1. Ni_5 adsorbed on TMS-functionalized α-cristobalite SiO2(101) (2.4 O-TMS and 2.4 OH groups per nm²), lowest form found, unreacted with the surface: rev-vdW-DF2 (remark: the same calculation in r2SCAN+rVV10 missed its lab check; may include a change of the surface itself; an atom lies within the surface; rests on an intact structure that is metastable against reacting with the surface; the program warned about an electronic state) per-atom atomisation energy of the adsorbed cluster into gas-phase atoms, leaving the clean slab 2.73 eV
2. 3-atom Co cluster on TiN(111) terminated by a complete NH layer at the positions of the next N layer, lowest form found, unreacted with the surface: r2SCAN+rVV10 (remark: this method missed its lab check; rests on an intact structure that is metastable against reacting with the surface; an idealized termination) per-atom atomisation energy of the adsorbed cluster into gas-phase atoms, leaving the clean slab 3.37 eV
3. 6-atom niobium cluster supported on bare β-Mo2N(001), lowest form found, unreacted with the surface: PBEsol (remark: the same calculation in r2SCAN+rVV10 missed its lab check; rests on an intact structure that is metastable against reacting with the surface; the program warned about an electronic state) per-atom atomisation energy of the adsorbed cluster into gas-phase atoms, leaving the clean slab 6.89 eV
4. cluster of 2 Nb atoms on the bare GaN(10-10) surface, lowest form found, unreacted with the surface: rev-vdW-DF2 (remark: the same calculation in r2SCAN+rVV10 missed its lab check; rests on an intact structure that is metastable against reacting with the surface; the program warned about an electronic state) per-atom atomisation energy of the adsorbed cluster into gas-phase atoms, leaving the clean slab 5.45 eV